Computed values

Ru(0001), with a quarter layer of O in hcp hollows (2×2), O atom (bonded to C, and to 2 Ru of the surface; accepting an H bond from O) of intact adsorbed hexafluoroacetylacetone (enol), coverage 0.99 per nm² by r2SCAN+rVV10 → d(O–C) 1.40 Å, d_min(O_ads–Ru_surf) 2.15 Å, longest O–Ru bond length to the surface 2.25 Å, H···acceptor distance of the hydrogen bond accepted from O 1.91 Å, z − z(top heavy atom of the adsorbate-free surface) 0.7 Å
the aqueous cleavage of the Si-O bond of Si(CH3)3-OSi(CH3)2(OSi(CH3)3) by OH⁻, 3 further explicit waters, etchant at 1 mol/L, associative path by r2SCAN-D4/SMD//B3LYP-D4 (remark: this method missed its lab check) → effective activation Gibbs energy at 25 °C (maximum rise above the lowest preceding minimum, reactants included) 88.5 kJ mol⁻¹, log10 of the Eyring rate constant per bond (s⁻¹) at 25 °C and 1 M etchant -2.7
amorphous InGaZnO4 quenched at 3 K/ps, O atom (bonded to 1 In and 2 Ga; 3.58 Å from the defect) at an O vacancy (charge 0; the missing O was bonded to 1 In and 2 Ga; nearest metals Ga at 1.7 Å, In at 1.9 Å, Ga at 2.4 Å, In at 3.3 Å and Ga at 3.4 Å) by HSE06 on r2SCAN geometries (remark: such values missed their lab check; a learned potential made the glass) → electric quadrupole coupling constant C_Q of the O-17 nucleus 4.70 MHz
bare (101)-oriented anatase TiO2 substrate, ordered monolayer of the phosphonic acid C4H11O3P (R-PO(OH)2 → RPO3H* + H*, R = butyl, H* on a surface anion), 2.58 molecules per square nanometre, with 1 in the computational cell by rev-vdW-DF2 (remark: not checked against measurements) → average reaction energy per adsorbate (uncoated surface and gas as reference, negative = favourable) -2.51 eV, grafting energy per unit area from the vapour onto the ungrafted surface (negative = favourable) -6.5 eV/nm²
α-quartz SiO2, O interstitial, overall spin moment 0 μB when the defect charge is 0, 1 μB when it is -1 by HISS (remark: a lower electronic state was found; one vibration describes it poorly; such values missed their lab check) → Huang–Rhys factor for lattice relaxation after the charge-state change -1 → 0, evaluated in charge state 0 110, effective phonon energy at charge 0, 0/-1 configuration coordinate 35 meV, effective phonon energy at charge -1, 0/-1 configuration coordinate 51 meV
Ruddlesden-Popper-type Sr5Ti4O13, (001) film at +0.5% biaxial strain, space group Ccc2 by r2SCAN+rVV10 (remark: not checked against measurements; its symmetry isn't settled) → Ti-site ECoN 6, maximum Ti displacement from the ideal position 0.06 Å, maximum O displacement from the ideal position 0.06 Å
Mo (space group #229), under (112)[11-1] shear, all other stress components relaxed by r2SCAN meta-GGA (remark: past the first instability in r2SCAN) → strain normal to the shear plane at 28% shear strain 6.4 %, strain normal to the shear plane at 31.5% shear strain 7.1 %, strain normal to the shear plane at 35% shear strain 7.8 %, strain normal to the shear plane at 38.5% shear strain 8.6 %, strain normal to the shear plane at 42% shear strain 10.8 %
Si substituting for Ru at the Σ7 (321)[-111] symmetric tilt grain boundary in CsCl-type RuAl, solute on the Ru site 1.4 Å away from the interface plane, boundary area of 1.00 nm² per solute atom by r2SCAN meta-GGA (remark: not checked against measurements) → segregation energy from substitutional solution in the RuAl bulk (negative when the solute is bound) -1.03 eV
surface reaction TaCl5* + AlI2* ⟶ TaCl4* + AlClI2* on the Al-terminated Al3Ta(110) slab by harmonic transition-state theory on r2SCAN+rVV10//rev-vdW-DF2 (remark: the same calculation in rev-vdW-DF2 missed its lab check on barriers; the program warned about an electronic state) → log10(k_rev/s⁻¹) at 300 °C, per site at unit coverages 0.2
hydroxylated monoclinic HfO2 (-111) facet with 2.3 terminal OH and 2.3 μ-OH groups per nm², Ti atom (bonded to 4 Cl, and to O of the surface) of intact adsorbed TiCl4, coverage = 0.76/nm2 by r2SCAN ΔSCF on r2SCAN+rVV10 geometries (remark: not checked against measurements; a bond of the surface opens; less sure, as electrons probably drifted into a level that the hole pulls down; less sure for a transition metal in a compound) → Ti 2p3/2 chemical shift referenced to the titanium atom bonded to 4 Cl in the free TiCl4 molecule -1.90 eV, Ti 2p3/2 BE shift due to final-state effects, referenced to Ti with 4 bonded Cl neighbors in TiCl4 vapor -1.48 eV
rock salt MgO, Al substituting for Mg neighboring H at an interstitial site, most stable geometry for each charge state by DD-r2SCAN (remark: the pair may not be bound; not checked against measurements) → (+2/0) level relative to the valence band maximum 5.52 eV, ∂(ε(+2/0) − E_VBM)/∂P 13 meV/GPa, linear pressure coefficient of E_CBM − ε(+2/0) 52 meV/GPa
monoclinic ZrO2, Re substituting for Zr, most stable geometry for each charge state by DD-r2SCAN (remark: the supercell may bias an open shell's anisotropy; not checked against measurements) → dE_f/dε_∥ ((001) biaxial strain, tension positive, charge state +1, E_F = E_VBM) 116 meV/%, strain derivative of the defect formation energy under uniaxial tension along [100], charge state +1, Fermi level at the VBM 62 meV/%
c-Si, Pt at a substitutional site neighboring Zn at a substitutional site, overall spin moment 0 μB when the defect charge is 0, 1 μB when it is -1 by DD-r2SCAN → (0/−1) level relative to the valence band maximum 0.90 eV, (0/−1) level's depth below the conduction band minimum 0.25 eV
amorphous Si3N4 film surface with NH2 and NH site densities of 4.3 and 4.3 nm⁻², respectively, reaction [C2H3O2]* + Mo(PhEt)2 → [C2H3O2]Mo(PhEt)* + PhEt (Mo(PhEt)2 = bis(ethylbenzene)molybdenum) at a full inhibitor layer of acetic acid (bound by AcOH + NH2* → C2H3O2* + NH3; 4.3 per nm²), A = 1.16 nm² per cell by optB88-vdW//r2SCAN+rVV10 (remark: not checked against measurements; crowded by its periodic images; from a constrained structure, not a true saddle; its edge-sharing tetrahedra may be unusually reactive; one patch of a glass that a learned potential made; the slab has a lower form; the top may be a constrained point on the way into the layer) → energy barrier with respect to the adsorbed state 2.34 eV
the reaction cyclo[C(C)CHCHCHCH]* → CHCHCHC(C)CH* on Ni-terminated δ-Ni2Si(100) (axes b < a < c) by harmonic transition-state theory on r2SCAN+rVV10//rev-vdW-DF2 (remark: the same calculation in rev-vdW-DF2 missed its lab check on barriers) → log10 of the forward rate constant in s⁻¹ at 200 °C -3.4, log10 of the forward rate constant in s⁻¹ at 300 °C -0.5, log10 of the forward rate constant in s⁻¹ at 400 °C 1.5, log10 k_b(300 °C) in s⁻¹, backward reaction 6.1
inward hopping of H at the Si termination of C54-TiSi2(111), axes a < b < c, 1.5 H atoms/nm², from its most stable site on the surface to that up to 2.15 Å deep, no tunneling by r2SCAN+rVV10 + harmonic transition-state theory on rescaled rev-vdW-DF2 geometries and vibrations (remark: not checked against measurements; the clean surface is partly reconstructed) → log₁₀[k(200 °C)/s⁻¹] 4.4, log₁₀[k(300 °C)/s⁻¹] 5.9, log₁₀[k(400 °C)/s⁻¹] 7.0
N dangling bond (backed by two Si and one Ga) near the interface of Si3N4 on the polar faces of GaN, 1.3 Å into the amorphous Si3N4 from interface 1, the Ga face, (0001), of GaN against Si3N4, total charge 0, reaction: N-H + H′2 → N-H′ + HH′ by RPBE (remark: one path at one site in one model; an end point may not be fully relaxed; not checked against measurements) → initial state (IS) energy with the noninteracting neutral passivated defect and H2 gas molecule as the reference 1.53 eV
clean copper (111) surface, reaction 2 CH3S* → (CH3S)2 at a full inhibitor layer of methanethiol (bound by MeSH → CH3S* + ½ H2; 6.1 per nm²), A = 1.48 nm² per cell by transition-state theory on optB88-vdW//r2SCAN+rVV10 (remark: r2SCAN+rVV10 missed its lab check on layers' densities and losses; with estimated vibrations) → lg(r_net / s⁻¹) per site, competing pathways excluded, T = 150 °C -8.7, lg(r_net / s⁻¹) per site, competing pathways excluded, T = 250 °C -3.7, lg(r_net / s⁻¹) per site, competing pathways excluded, T = 350 °C -0.4, lg(r_net / s⁻¹) per site, competing pathways excluded, T = 450 °C 1.9
Ni3Si (space group #221), glide on (111) with slip vector 1/6[11-2], interplanar spacing 2.00 Å at the slip plane by LDA on r2SCAN geometries (remark: not checked against measurements; the energy rises all the way to the end) → γ_us (normal relaxation only) 727 mJ/m²
clean α-Al2O3(0001) surface, surface Al atom (bonded to 5 O; 1.6 Å below the adsorbate-free surface's top heavy atom) beside reacted MoF6 (split into F4Mo (on Al and O) and 2 × F (on Al)), coverage = 0.73/nm2 by r2SCAN+rVV10 (remark: other products may be lower) → shortest Al–O bond length 1.75 Å, Al-O bond length (max) 2.09 Å
Nb in place of Si in the a-SiO2 stack between Ru(0001) electrodes, with an added 1.1 O/nm², z = 2.5 Å from the electrode's outer plane, interface 1, 4 O coordination, 10.5×10¹³ cm⁻² by LAK (remark: one site in one model; not checked against measurements) → formation energy at the electrode's Fermi level (against bcc Nb and Si) -0.02 eV